{"formula": "zinc oxide (ZnO)", "case": "oxygen–zinc divacancy, charge 0, atom: O with 3 Zn at 1.88 to 1.89 Å, 2.1 Å from the defect", "xc": "HSE06 ΔSCF on r2SCAN geometries", "remark": "such values missed their lab check", "O 1s core-level shift relative to the perfect crystal [eV]": -1.23}
{"formula": "a-In-Ga-O (cation ratio In:Ga = 1:2)", "case": "O atom (neighbours Ga at 2.02 Å (which has 5 O), In at 2.07 Å (5 O), In at 2.11 Å (5 O), Ga at 2.20 Å (5 O); 2.73 Å from the defect) at an O vacancy (charge 0; the missing O was bonded to 2 In and 2 Ga; nearest metals Ga at 1.5 Å, In at 1.9 Å, In at 2.3 Å, Ga at 2.5 Å and Ga at 3.4 Å)", "xc": "LAK ΔSCF on r2SCAN geometries", "remark": "not checked against measurements; a learned potential made the glass", "O 1s XPS binding energy shift vs. the mean over O atoms in the defect-free film [eV]": -0.49}
{"formula": "amorphous In-Ga-Zn oxide (In:Ga:Zn = 4:2:3)", "case": "O atom (of those within 4 Å) whose 1s level changes most at interstitial H (charge -1)", "xc": "HSE06 ΔSCF on r2SCAN geometries", "remark": "not checked against measurements; a learned potential made the glass; without the cell's charged background, about 0.2 eV higher per unit of positive charge; some sites include a lasting rearrangement of the glass; most sites probably have a lower form", "mean shift in O 1s core-electron binding energy (ΔCEBE) across 23 sites, measured from the oxygen average in the defect-free film [eV]": -0.32, "ΔBE(O 1s) relative to the O mean in the defect-free film (min of 23 sites) [eV]": -0.97, "ΔBE(O 1s) relative to the O mean in the defect-free film (max of 23 sites) [eV]": 0.60}
{"formula": "Al₂O₃ on In₀.₅Ga₀.₅As(001) with cation termination", "case": "O atom (bonded to 3 Al at 1.78 to 1.79 Å; 2.5 Å from the defect's centre; 5.7 Å into the amorphous Al2O3 from the interface) at an O vacancy (charge +2; 4.5 Å into the amorphous Al2O3 from the interface) in a stack", "xc": "HSE06 ΔSCF", "remark": "atoms' shifts narrowly missed their lab check; one small model of the interface; the alloy is an ordered stand-in", "EB − ⟨EB⟩ for O 1s (average taken inside the amorphous Al₂O₃ without the defect) [eV]": 1.68}
{"formula": "bare C54-TiSi2(001)", "case": "O atom (bonded to 2 Si and Ti of the surface) of reacted O3 (split into 3 × O (on Si and Ti)), coverage 0.64 per nm²", "xc": "RPBE ΔSCF on r2SCAN+rVV10 geometries", "remark": "not checked against measurements; the thin slab distorts; the surface is metastable, as it has a lower form; other products may be lower", "O 1s binding energy shift relative to O bonded to O in gas-phase O₃, after adding the work function of the adsorbate-free surface [eV]": -6.36}
{"formula": "gallium arsenide (GaAs)", "case": "As on the Ga site neighboring an O-for-As substitution, charge +1, atom: O with 3 Ga at 1.99 to 2.00 Å, part of the defect", "xc": "HSE06 ΔSCF on r2SCAN geometries", "remark": "such values missed their lab check; one k-point can split like atoms by about 0.3 eV", "O 1s binding energy minus that of oxygen substituting for arsenic in charge state +1 [eV]": -0.17}
{"formula": "rutile tin dioxide", "sg": "P4₂/mnm", "case": "O interstitial, charge 0, atom: O with 1 O at 1.50 Å and 2 Sn at 2.04 to 2.20 Å, part of the defect", "xc": "HSE06 ΔSCF on r2SCAN geometries", "remark": "such values missed their lab check", "O 1s core-level shift relative to the perfect crystal [eV]": 1.66}
{"formula": "beta-gallium oxide", "sg": "C2/m", "case": "O interstitial neighboring an O interstitial, charge -2, atom: O with 1 O at 1.43 Å and 2 Ga at 1.89 to 2.10 Å, part of the defect", "xc": "r2SCAN ΔSCF", "remark": "such values missed their lab check", "O 1s XPS chemical shift vs. the mean of all oxygen sites in the defect-free crystal [eV]": 0.37, "O 1s initial-state CLS vs. site-averaged O in the defect-free host [eV]": 0.31, "screening contribution to the O 1s binding-energy shift vs. the oxygen site average in the pristine crystal [eV]": 0.06}